DFT results

Compound, Space group, Case, Method, Remark, Result
"initially bare InP(110), after adsorbing 8.2 I per nm²", -, "reaction I(g) → I(surface), 1.47 nm² cell", RPBE//r²SCAN+rVV10, "r2SCAN+rVV10 missed its lab check on metals; a rebuilt layer, which a real surface needn't reach", average reaction energy from zero to this coverage -1.68 eV
HZO (HfZrO₄), "Pc, No. 7", "Y_Hf, polar orthorhombic phase, Hf and Zr in alternate (001) planes, charge 0, spin 1/2, about C1 symmetry, nucleus: Zr with 7 O at 2.03 to 2.29 Å, 2.29 Å from the atom with the most spin", HSE06, "a lower, rearranged state exists; the defect's images may have set the spin's place", ⁹¹Zr quadrupole coupling constant CQ -37.2 MHz; quadrupole asymmetry parameter 0.28; N↑ − N↓ in the atom's Voronoi cell -0.005 electrons; s contribution to the site's PAW-sphere spin magnetisation -0.001 electrons; integrated d spin density inside the atomic PAW sphere -0.004 electrons
RuAl, Pm-3m, "Ga migration by the vacancy mechanism, on Ru's site, paired with a vacancy of Ru", optB86b-vdW on r²SCAN geometries, not checked against measurements, solute–vacancy binding energy (positive = attractive) 0.27 eV
"HF-induced Si-Cl cleavage in Si(SiH₃)₃-Cl (halogen-etched Si cluster model, aqueous)", -, "6 further explicit waters, etchant at 1 mol/L, associative path", ωB97M-V/SMD//B3LYP-D4, "this method missed its lab check; no saddle was found, so a constrained structure stands in for it", "G_rel of the 1st TS (forming Si–F bond, 25 °C, zero at separated reactants) 30.8 kJ/mol; ΔG_TS2 relative to the free reactants (Si-Cl breaking, T = 25 °C) 2.2 kJ/mol"
amorphous indium-gallium oxide (1:2 In:Ga), -, "Ga atom (bonded to 4 O; 3.34 Å from the defect) at an O vacancy holding one H (charge -1; as H on metal; the missing O was bonded to 1 In and 3 Ga; nearest metals Ga at 1.4 Å, Ga at 2.0 Å, Ga at 2.3 Å, In at 3.1 Å and Ga at 3.3 Å)", r²SCAN, "such values missed their lab check; a learned potential made the glass; metals trap two of the electrons, and in HSE06 such forms are almost never as stable as charge +1", gallium-71 quadrupolar coupling C_Q 21.1 MHz; η (EFG) 0.73
amorphous indium-zinc oxide (1:2 In:Zn), -, "O atom (bonded to 2 In and 2 Zn; 3.73 Å from the defect) at an O vacancy holding two H (charge +2; as one H on metal and a hydroxyl; the missing O was bonded to 2 In and 2 Zn; nearest metals In at 2.1 Å, Zn at 2.1 Å, Zn at 2.4 Å, In at 2.8 Å and Zn at 3.0 Å)", r²SCAN, "not checked against measurements; a learned potential made the glass; without the cell's charged background, about 0.2 eV higher per unit of positive charge; with the core hole its sign may differ", initial-state O 1s core-level shift (CLS) from the mean O binding energy in the defect-free film 0.09 eV; initial-state O 1s core-level shift (CLS) from the same atom's binding energy in the pristine structure -0.04 eV
HfO2, Pca21, "Ta on Hf's site, charge -2, spin 1/2, about C1 symmetry, nucleus: O with 3 Hf at 2.05 to 2.49 Å and 1 Ta at 2.10 Å, 2.1 Å from the atom with the most spin", HSE06, this charge is never the stable one; the electron may be partly the host's own, "¹⁷O A_iso 0.23 MHz; axial component of the ¹⁷O hyperfine tensor, (A∥ − A_iso)/2 -4.75 MHz; ¹⁷O quadrupole coupling constant -1.33 MHz; quadrupole asymmetry parameter 0.53; N↑ − N↓ in the atom's Voronoi cell 0.051 electrons; net p-electron spin within the atom's projector augmented-wave sphere 0.011 electrons"
amorphous indium-zinc oxide (2:1 In:Zn), -, "O atom (bonded to 2 In and 2 Zn; 2.90 Å from the defect) at interstitial H (charge +1; as a hydroxyl; nearest metals In at 2.7 Å, In at 2.8 Å, Zn at 2.8 Å, In at 2.9 Å and In at 3.1 Å)", r²SCAN, "not checked against measurements; a learned potential made the glass; without the cell's charged background, about 0.2 eV higher per unit of positive charge; with the core hole its sign may differ", initial-state O 1s core-level shift (CLS) from the mean O binding energy in the defect-free film -0.05 eV; initial-state O 1s core-level shift (CLS) from the same atom's binding energy in the pristine structure 0.17 eV
Mg substituting for Zr in amorphous Ni₅₀Zr₅₀, -, mean over sites, r²SCAN, a learned potential made the glass, QTAIM charge of Mg 1.50 e; VB(Mg) 6.0 Å3; Mg magnetic moment 0 Bohr magnetons; nearest-neighbor distance of Mg 2.58 Å
a single Fe adatom on Ti(0001), -, -, transition-state theory on r²SCAN+rVV10 with PBEsol's prefactor, this method missed its lab check on barriers; functionals disagree on its spin, single-path hopping rate in the most favourable direction at 25 °C 6.5e+10 s⁻¹
"Sc,W-codoped polar orthorhombic Hf₀.₅Zr₀.₅O₂ (Pca2₁) with 12.5% Sc and 6.25% W on the cation sites", -, "stress-free, one quasi-random Hf13Zr13Sc4W2O64 cell", LDA, -, "εr^S (static, mean) 24.0; κ along the long axis a (static, fixed strain) 20.8; static dielectric constant along b at fixed strain 26.5; low-frequency dielectric constant along [001], the polar axis, at constant strain 24.8"
wurtzite aluminum nitride, "P6₃mc, No. 186", "Ge_Al-Hf_Al associate, in its lowest form at each charge", HSE06, not checked against measurements, "algebraically smallest eigenvalue of Pij, the elastic dipole tensor, in the -2 charge state with EF at the valence-band edge (positive if the crystal expands) 12.9 eV; middle of the three eigenvalues of the elastic dipole P, charge state q = -2, Fermi level pinned at the VBM, P > 0 for expansion 28.6 eV; largest elastic dipole eigenvalue at charge -2, Fermi energy at the valence-band maximum (positive if the lattice expands) 31.0 eV"
"α-quartz SiO₂(0001), bare and siloxane-reconstructed", -, "band of the rock of CH3 bonded to N (mixed with the antisymmetric deformation of CH3 bonded to N; the highest in wavenumber of 4 such; one mode per cell) at the reacting site after the step SiMe3(NMe2) → SiMe3* + NMe2*, 1.4 nm² cell", PBEsol, not checked against measurements; the product may have lower forms, "integrated IR absorption intensity per cell, polarised along the surface normal 21 km/mol"
Si-C bond oxidation of Si(OH)F₂-CH₂SiH₃ (cluster model for SiC or SiCO) by aqueous peroxyacetic acid, -, "3 further explicit waters, etchant at 1 mol/L, multistep oxidation", ωB97M-V/SMD//B3LYP-D4, this method missed its lab check, "electronic energy of the pre-reaction complex with respect to the separated reactants -35.0 kJ/mol; ΔEel(separated reactants → TS1, Si–O formation + H transfer) -6.4 kJ/mol; Eel(INT1, adduct) − Eel(separated reactants) -16.3 kJ/mol; electronic energy of the second transition state relative to the separated reactants, Si-O forms and H transfer 10.5 kJ/mol; E_elec rel. to isolated reactants (2nd intermediate, adduct) -20.0 kJ/mol; relative electronic energy of the product complex (separated reactants set to zero) -359.6 kJ/mol"
bare (110)-oriented tantalum surface, -, "C atom (in C2H5Al; bonded to 3 H and Al) of reacted AlMe3 (split into C2H5Al (on Ta), H (on Ta) and CH3 (on Ta)), coverage 0.81 per nm²", r²SCAN+rVV10, other products may be lower, C–H bond length 1.09 Å; C–Al bond length 1.96 Å; vertical position with respect to the top non-H surface atom prior to adsorption 4.1 Å
the reactant complex of the gas-phase reaction MoH2Cp2 + Si(CH3)(OSiH3)3 → MoH2(CH3)Cp + Si(OSiH3)3(cyclo[CHCHCHCHCH]), -, singlet; second reactant: a molecular model of a methyl; surface modeled: a low-k organosilicate, ωB97M-V//ωB97X-D3(BJ), not checked against measurements, ΔH_298 with respect to the isolated reactants -29.5 kJ/mol